Calculated properties

- the reaction HI* → H* + I* on Ru(0001) precovered with 2.5 acac per nm², 1.59 nm² cell, acac: acetylacetonate: RPBE//rev-vdW-DF2 (remark: the layer rearranges into a higher form than its reference, and a lower one may exist; a lower path, on which other bonds change too, may exist; any barrier to entering the layer is left out; the saddle is mainly another motion than the bond's breaking) energy of the transition state relative to the gas-phase reactant 0.71 eV
- Rh(211) surface step N2H4(a) → NH2NH(a) + H(a) (1.7 MeCp/nm² preadsorbed), A = 1.78 nm²: optB88-vdW//rev-vdW-DF2 (remark: the same calculation in rev-vdW-DF2 missed its lab check on clean surfaces' barriers; the layer has a lower arrangement that the search missed; any barrier to entering the layer is left out) energy of the transition state relative to the gas-phase reactant -0.79 eV
- surface reaction Si2Cl6* → SiCl2SiCl3* + Cl* on CoSi (100), Co/Si-terminated, carrying 1.9 EtCp per nm² beforehand, A = 1.56 nm²: RPBE//rev-vdW-DF2 energy of the transition state relative to the gas-phase reactant 0.72 eV
- the reaction CH3CH(CH3)OH* → CH3C(CH3)OH* + H* on Ir(111) precovered with 1.9 (MeCp) per nm², 1.61 nm² cell: optB88-vdW//rev-vdW-DF2 (remark: the same calculation in rev-vdW-DF2 missed its lab check on clean surfaces' barriers; any barrier to entering the layer is left out) energy of the transition state relative to the gas-phase reactant 0.03 eV
- the reaction Mo(CH2CHCH2)Cp(CO)2* → Mo(CH2CHCH2)Cp(CO)* + CO* on Mo(321) precovered with 6.6 CO per nm², 1.67 nm² cell: r2SCAN+rVV10//rev-vdW-DF2 (remark: the same calculation in rev-vdW-DF2 missed its lab check on clean surfaces' barriers; the saddle has no imaginary mode on a rigid slab; any barrier to entering the layer is left out; the saddle is mainly another motion than the bond's breaking) energy of the transition state relative to the gas-phase reactant -3.68 eV
- decomposition of adsorbed SiH3CH3 to adsorbed SiH2CH3 and adsorbed H on silicon-terminated tetragonal MoSi2(112) with 16.9 extra silicon atoms preadsorbed per square nanometer, A = 1.24 nm²: r2SCAN+rVV10//rev-vdW-DF2 (remark: the same calculation in rev-vdW-DF2 missed its lab check on clean surfaces' barriers; the layer has a lower arrangement that the search missed; the surface itself rearranges; counts from the reactant's rearranged layer) energy of the transition state relative to the gas-phase reactant 0.02 eV, energy of the transition state less that on the clean surface, both relative to the gas -0.03 eV
- reaction Cu(P(CH3)3)(Cp)* → Cu(cyclo[CCHCHCHCH])(P(CH3)3)* + H* on Al-terminated θ-CuAl2(001) precovered with 2.7 CH3CH(CH2)CH3 per nm², A = 1.83 nm²: rev-vdW-DF2 (remark: this method missed its lab check on clean surfaces' barriers; the barrier may be far too high, as the path may not begin at the reactant's lowest pose; the surface itself rearranges; the search may have missed a lower arrangement of the layer) energy of the transition state relative to the gas-phase reactant -0.88 eV, energy of the transition state less that on the clean surface, both relative to the gas -0.17 eV
- Cl loss from adsorbed Si2Cl6 to give SiCl2SiCl3* and Cl* on the Ni/Si termination of NiSi(111) after preadsorption of 1.7 CH2CHCH2/nm², A = 1.16 nm²: RPBE//rev-vdW-DF2 energy of the transition state relative to the gas-phase reactant 1.58 eV, energy of the transition state less that on the clean surface, both relative to the gas 0.31 eV
- reaction Co(CO)4* → Co(CO)3* + CO* on Si-terminated CoSi2(111) precovered with 5.4 CH3 per nm², A = 1.12 nm²: optB88-vdW//rev-vdW-DF2 (remark: the same calculation in rev-vdW-DF2 missed its lab check on clean surfaces' barriers; the surface itself rearranges; any barrier to entering the layer is left out; only an estimate, as no saddle converged) energy of the transition state relative to the gas-phase reactant -1.66 eV
- the reaction SiH2Cl2* → SiH2Cl* + Cl* on Si-terminated NiSi2(111) precovered with 7.8 CO per nm², 1.15 nm² cell: rev-vdW-DF2 (remark: this method missed its lab check on clean surfaces' barriers; the layer has a lower arrangement that the search missed; counts from the reactant's rearranged layer; the top may be too high, as its layer is in a higher form than the reactant's; the layer is metastable) energy of the transition state relative to the gas-phase reactant 0.33 eV, energy of the transition state less that on the clean surface, both relative to the gas 0.11 eV
- the reaction SiH3N(CH3)2* → N(CH3)2* + SiH3* on Si-terminated C54-TiSi2(111) precovered with 1.7 C6H6 per nm², 1.82 nm² cell: r2SCAN+rVV10//rev-vdW-DF2 (remark: the same calculation in rev-vdW-DF2 missed its lab check on clean surfaces' barriers; the barrier may be too high, as the path starts above the reactants' lowest state; any barrier to entering the layer is left out) energy of the transition state relative to the gas-phase reactant -0.67 eV
- surface reaction SiHCl3* → SiCl3* + H* over MnP-structured RhSi(011), Si-terminated, axes b < a < c, with a preadsorbed Rh density of 20.2 per nm², A = 1.58 nm²: r2SCAN+rVV10//rev-vdW-DF2 (remark: the same calculation in rev-vdW-DF2 missed its lab check on clean surfaces' barriers; the path may rise further; only an estimate, as no saddle converged; further bonds break past the saddle) energy of the transition state relative to the gas-phase reactant -0.88 eV
- H loss from AlH(CH3)2* to give Al(CH3)2* and H* on the Al-terminated (100) facet of RuAl already carrying 22.3 Ru adatoms per nm², A = 1.07 nm²: rev-vdW-DF2 (remark: this method missed its lab check on clean surfaces' barriers; the layer has a lower arrangement that the search missed; the program warned about an electronic state; the layer is metastable; the top lies below the separated reactants or products) energy of the transition state relative to the gas-phase reactant -4.27 eV, energy of the transition state less that on the clean surface, both relative to the gas -3.36 eV
- reaction Ni(dmap)2* → Ni(dmap)* + dmap* on Al/Ni-terminated NiAl(110) precovered with 4.9 C2H5 per nm², 1.64 nm² cell, dmap: 1-dimethylamino-2-propoxide: rev-vdW-DF2 (remark: this method missed its lab check on clean surfaces' barriers; the layer rearranges into a higher form than its reference, and a lower one may exist; any barrier to entering the layer is left out; the saddle is mainly another motion than the bond's breaking; DFT didn't follow the whole path) energy of the transition state relative to the gas-phase reactant 0.28 eV
- elementary step PtF6* → PtF5* + F* on the H-precovered (2.5 per nm²) Si-terminated PtSi(011) surface, axes b < a < c, A = 1.58 nm²: rev-vdW-DF2 (remark: this method missed its lab check on clean surfaces' barriers; any barrier to entering the layer is left out; further bonds break past the saddle) energy of the transition state relative to the gas-phase reactant -6.42 eV
- H loss from SiH4* to give SiH3* and H* on the Si-terminated (10-12) facet of TaSi2 already carrying 17.7 Ta adatoms per nm², A = 1.53 nm²: r2SCAN+rVV10//rev-vdW-DF2 (remark: the same calculation in rev-vdW-DF2 missed its lab check on clean surfaces' barriers; the layer has a lower arrangement that the search missed) energy of the transition state relative to the gas-phase reactant -3.15 eV
- reaction AlH3(N(CH3)3)* → AlH2(N(CH3)3)* + H* on Al-terminated γ-TiAl(110) precovered with 7.3 Br per nm², A = 1.37 nm²: optB88-vdW//rev-vdW-DF2 (remark: the same calculation in rev-vdW-DF2 missed its lab check on clean surfaces' barriers; the layer has a lower arrangement that the search missed; the surface itself rearranges; counts from the reactant's rearranged layer; the top may be too high, as its layer is in a higher form than the reactant's; may include a further rebuilding of the surface; any barrier to entering the layer is left out) energy of the transition state relative to the gas-phase reactant -1.70 eV
- H loss from Nb(CH3)3Cl2* to give Nb(CH2)(CH3)2Cl2* and H* on the Si-terminated (10-12) facet of NbSi2 already carrying 7.8 Cl adatoms per nm², A = 1.53 nm²: RPBE//rev-vdW-DF2 (remark: the layer has a lower arrangement that the search missed; the surface itself rearranges; the layer rearranges into a higher form than its reference, and a lower one may exist) energy of the transition state relative to the gas-phase reactant 4.53 eV